Simulation summary

Q: What does HSE06 on r2SCAN geometries give for an O atom (bonded to 1 Ga and 2 Zn; 3.86 Å from the defect) at an O vacancy holding one H (charge +1; as H on metal; the missing O was bonded to 2 Ga and 1 Zn; nearest metals Ga at 1.9 Å, Zn at 2.4 Å, Ga at 2.9 Å, Ga at 3.0 Å and In at 3.5 Å) in amorphous InGaZnO4 (a-InGaZnO4) (remark: such values missed their lab check; a learned potential made the glass)?
A: The ¹⁷O C_Q is 5.57 MHz.

Task: estimate the ωB97M-V//ωB97X-D3(BJ) result for the gas-phase dissociation SnMeEt⁻ → SnMe⁻ + C2H5 (remark: not checked against measurements).
Answer: energy change on dissociation at 0 K 2.08 eV

Q: What does r2SCAN molecular dynamics give for one impact of a neutral 50 eV Ar atom on Si(100)-2×1 fully covered by Cl-Si-Si-Cl dimers (incident along the normal, aimed at a point 0.1 Å from the highest atom, which is Cl, on a line that passes 0.10 Å from Cl 1.9 Å above the top and 0.67 Å from Si at the top, slab at 0 K, depths below the host's highest atom, negative above it) (remark: one trajectory, not a mean)?
A: The ΔE_pot(t = 0.8 fs) is -0.01 eV, the ΔE_pot(t = 5 fs) is 0.07 eV, the ΔE_pot(t = 9.2 fs) is 1.08 eV, the ΔE_pot(t = 13.5 fs) is 7.75 eV, the ΔE_pot(t = 18.8 fs) is 26.52 eV and the ΔE_pot(t = 20.1 fs) is 25.39 eV.

Q: What does DD-r2SCAN give for Cr_{Al} in alpha-Al2O3 in R-3c, no. 167 (total spin moment of 2 μB in the +1 charge state and 3 μB in the 0 charge state) (remark: such values missed their lab check)?
A: The FWHM at 0 K of the luminescence from electron capture by a centre of charge +1 is 0.82 eV.

Q: What does rev-vdW-DF2 with spin-orbit coupling give for a bilayer van der Waals heterostructure of SnS2 on ZrS2 with parallel AbC BcA stacking (sites labeled bottom to top, uppercase for anions and lowercase for cations, strained to the same lattice parameter) (remark: not checked against measurements)?
A: The valence band maximum at the Γ point with respect to the top-surface vacuum level is -6.633 eV, the layer 1 character of the valence-band maximum (bottom layer = 1) is 99 %, the layer 2 character of the valence-band maximum (bottom layer = 1) is 1 %, the energy of the conduction band bottom at M with the top-side vacuum level set to zero is -5.637 eV, the wavefunction weight on layer 1 from the bottom at the conduction band edge Ec is 68 % and the wavefunction weight on layer 2 from the bottom at the conduction band edge Ec is 32 %.

Q: What does rev-vdW-DF2 give for adsorbed CH3C(C)C(CC)CHCHCC on Ru(0001)?
A: The net Bader charge of the adsorbate is -1.91 e, the ΔΦ (after minus before adsorption) at one adsorbate per 1.59 nm² is -0.54 eV and the wavenumber of the stiffest harmonic adsorbate mode is 3051 1/cm.

Q: What does ωB97M-V//ωB97X-D3(BJ) give for the gas-phase dissociation TeEtCl⁺ → TeCl⁺ + C2H5 (remark: not checked against measurements)?
A: The energy change on dissociation at 0 K is 2.83 eV.

Task: estimate the harmonic transition-state theory on r2SCAN+rVV10//rev-vdW-DF2 result for SiH2I* → SiHI* + H* on Ni/Si-terminated NiSi(111) (remark: the same calculation in rev-vdW-DF2 missed its lab check on barriers).
Answer: log10 k_fwd (s⁻¹) at 200 °C 9.5, log10 k_fwd (s⁻¹) at 300 °C 10.1, log10 k_fwd (s⁻¹) at 400 °C 10.5 and log10 of the backward rate constant in site⁻¹ s⁻¹ at 300 °C and unit coverages 4.6

Task: estimate the PBEsol (partly with r2SCAN force constants) + T-matrix and Boltzmann transport result for interstitial H in cubic BAs in F-43m (neutral, 1 unpaired electron, 1e20 defects/cm³) (remark: the same calculation in r2SCAN missed its lab check; leaves out scattering by the defect's spin or reorientation; from a small supercell, whose images affect the defect strongly; rough, as an atom is too loosely held to be harmonic).
Answer: suppression of the phonon thermal conductivity at 300 K 85 % and defect contribution to the thermal resistivity at 300 K 4.4 m K/kW

Q: What does scalar-relativistic r2SCAN give for an isolated pair of neutral K and Hg atoms (lowest electronic state found, the interaction energy over the bare nuclei's repulsion) (remark: not checked against measurements)?
A: The screening function at r = 0.3 Å is 0.120, the screening function at r = 0.35 Å is 0.0941, the screening function at r = 0.4 Å is 0.0744, the screening function at r = 0.45 Å is 0.0594, the screening function at r = 0.5 Å is 0.0480 and the screening function at r = 0.6 Å is 0.0326.

Task: estimate the r2SCAN with half a core hole result for an O atom (neighbours Ga at 1.83 Å (which has 4 O), Ga at 1.92 Å (4 O), In at 2.12 Å (5 O); 3.94 Å from the defect) at an O vacancy (charge +2; the missing O was bonded to 1 In and 2 Ga; nearest metals Ga at 1.7 Å, Ga at 1.8 Å, In at 2.1 Å, Ga at 3.0 Å and Ga at 3.2 Å) in amorphous In-Ga oxide (In:Ga = 1:1) (remark: such values missed their lab check; a learned potential made the glass).
Answer: O K-edge XANES onset shift (same atom, with defect minus without) 0.51 eV and defect-induced shift of the same atom's O K-edge absorption centroid -0.22 eV

Q: What does rev-vdW-DF2 give for splitting of chemisorbed SiH2F2 into adsorbed SiHF2 and a hydrogen adatom on Si-terminated C54-type TiSi2(111) (remark: this method missed its lab check; the path may rise further; only an estimate, as no saddle converged)?
A: The Ea from the adsorbed reactant is 0.06 eV and the Ea,app (from the gas-phase reactant) is -0.34 eV.

Q: What does ωB97X-D3(BJ) give for the product complex of the gas-phase ligand exchange TaBr5 + AlH3 → TaHBr4 + AlH2Br (singlet)?
A: The Br–Al Mayer BO (additional inter-reactant bond) is 0.69 and the Hirshfeld partial charge summed over the first reactant's atoms is -0.01 e.

Q: What does transition-state theory on r2SCAN+rVV10 give for the reaction O-H* + Ru(EtCp)2 → O-Ru(EtCp)* + EtCpH (Ru(EtCp)2 = bis(ethylcyclopentadienyl)ruthenium) at a full inhibitor layer of (dimethylamino)trimethylsilane (bound by SiMe3(NMe2) + H* → SiC3H9* + C2H7N; 2.0 per nm²), less one molecule per cell, on β-Si3N4(0001) with 6.0 OH/nm² and 6.0 NH/nm² (10 Pa gas pressure, 1.50 nm² cell) (remark: not checked against measurements; the slab has a lower form; with estimated vibrations)?
A: The kB T² d ln k_des/dT for the gaseous product at 250 °C is 1.58 eV, the log10 of the frequency factor for desorption of the gaseous product in s⁻¹ at 250 °C is 19.7 and the log10 of the rate coefficient for desorption of the gaseous product in s⁻¹ at 250 °C is 4.4.

Task: estimate the harmonic transition-state theory on optB88-vdW//rev-vdW-DF2 result for Al(N(CH3)2)3 + ScBr3 → Al(N(CH3)2)3Br + ScBr2 (all species adsorbed, Al3Sc(111), Al/Sc termination) (remark: the same calculation in rev-vdW-DF2 missed its lab check on barriers).
Answer: lg(kf/s⁻¹) at 200 °C, site-normalised, unit coverages -0.7, lg(kf/s⁻¹) at 300 °C, site-normalised, unit coverages 1.5, lg(kf/s⁻¹) at 400 °C, site-normalised, unit coverages 3.1 and log10 of the backward rate constant in site⁻¹ s⁻¹ at 300 °C and unit coverages 11.2

Q: What does HSE06 (partly with r2SCAN force constants) + T-matrix and Boltzmann transport give for Cd on Ga's site in zinc-blende GaAs in F-43m (charge -1, no free-carrier scattering, 1e20 defects/cm³) (remark: the same calculation in r2SCAN missed its lab check on dopants that give free carriers)?
A: The κL (300 K, defect mass perturbation only) is 39.6 W/(m·K).

Q: What does r2SCAN+rVV10 on rescaled r2SCAN geometries give for B at a vacancy trap on the Al sublattice of OsAl in Pm-3m, no. 221 (B adjacent to 8 Os and 6 Al, including the cost of creating the vacancy, B2H6 as B source with H2 as by-product, elemental reservoir for the removed Al) (remark: not checked against measurements)?
A: The solution energy without ZPE correction is 2.21 eV and the E_sol incl. r2SCAN ZPE is 1.81 eV.

Q: What does HSE06-D3(BJ)//r2SCAN+rVV10 give for the reaction Hf(CH3COO)* + F* + CH3COOH(g) → Hf(CH3COO)2* + HF(g) at a top Hf atom (originally bonded to already come out onto the surface, 6.3 Å from its site, and has 6 F) on fluorinated (-111) surface of monoclinic HfO2 with 18.3 F atoms per nm² (surface: rebuilt, cell area: 1.31 nm²) (remark: not checked against measurements; a state may be metastable; crowded by its periodic images; the surface has many rebuilt forms, and lower ones may exist; the surface is metastable, as it has a lower form)?
A: The energy change on ligand uptake is -0.54 eV.

Q: What does ωB97M-V//ωB97X-D3(BJ) give for the gas-phase dissociation GaMe2(AsH3) → GaMe(AsH3) + CH3 (remark: not checked against measurements)?
A: The energy required to break the bond at T = 0 K is 1.44 eV.

Task: estimate the r2SCAN result for a vacancy of Si in 4H-SiC in P63mc (on the hexagonal site of Si, net spin 2 μB at charge 0 and 3 μB at charge -1, in a metastable form at charge 0) (remark: may be a broken-symmetry spin state; such barriers missed their lab check, and real ones can be far lower).
Answer: classical barrier for hole capture at charge state -1 (configuration-coordinate diagram) 0.50 eV and nonradiative hole capture barrier in the Marcus approximation, charge state -1 before capture 0.46 eV

Q: What does LAK on r2SCAN geometries give for an O atom (bonded to 1 In and 3 Zn; 4.00 Å from the defect) at an O vacancy holding two H (charge +2; as one H on metal and a hydroxyl; the missing O was bonded to 2 Ga and 1 Zn; nearest metals Ga at 1.8 Å, Zn at 1.9 Å, Ga at 2.0 Å, Ga at 3.2 Å and Ga at 3.4 Å) in amorphous In-Ga-Zn oxide (In:Ga:Zn = 1:1:4) (remark: such values missed their lab check; a learned potential made the glass)?
A: The ¹⁷O C_Q is 1.71 MHz.

Task: estimate the DD-PBE0 result for the F_O defect in a-In-Zn-O (In/Zn = 1/1) (O site, original bond lengths Zn–O 1.95 Å, In–O 2.07 Å, Zn–O 2.08 Å, In–O 2.14 Å, EF at the CBM, referenced to ½F2 and ½O2) (remark: a learned potential made the glass; not checked against measurements; one site in one model).
Answer: ΔEf (charge +1) -0.85 eV

Task: estimate the r2SCAN result for an O atom (bonded to 3 Ga; 2.78 Å from the defect) at an O vacancy holding one H (charge -1; as H on metal; the missing O was bonded to 3 Ga; nearest metals Ga at 1.6 Å, Ga at 1.8 Å, Ga at 2.1 Å, Ga at 3.4 Å and Ga at 3.6 Å) in amorphous 1:3:2 indium-gallium-zinc oxide (remark: such values missed their lab check; a learned potential made the glass; metals trap two of the electrons, and in HSE06 such forms are almost never as stable as charge +1).
Answer: ¹⁷O C_Q 4.63 MHz and quadrupolar asymmetry 0.13

Q: What does r2SCAN+rVV10//rev-vdW-DF2 give for the reaction IrH(PF3)2* → IrH(PF3)* + PF3* on Si-terminated IrSi(011) (axes b < a < c) (remark: this method puts whole depositions too far uphill)?
A: The reaction energy with each species adsorbed separately is 0.22 eV.